compound	case	method	remark	vertical ionization energy from occupied level 1 (counted from the HOMO, degenerate levels as one) [eV]	vertical ionization energy from occupied level 2 (counted from the HOMO, degenerate levels as one) [eV]	vertical ionization energy from occupied level 3 (counted from the HOMO, degenerate levels as one) [eV]	vertical ionization energy from occupied level 4 (counted from the HOMO, degenerate levels as one) [eV]	vertical ionization energy from occupied level 5 (counted from the HOMO, degenerate levels as one) [eV]	vertical ionization energy from occupied level 6 (counted from the HOMO, degenerate levels as one) [eV]
gaseous 1,3-C4H6	name: 1,3-butadiene	G0W0@ωB97X-D3(BJ)//ωB97X-D3(BJ)	-	9.2	11.8	12.6	13.9	14.0	16.0
gaseous SnHMe2	name: hydridodimethyltin	G0W0@ωB97X-D3(BJ)//ωB97X-D3(BJ)	not checked against measurements	7.8	10.1	10.4	10.6	11.0	14.1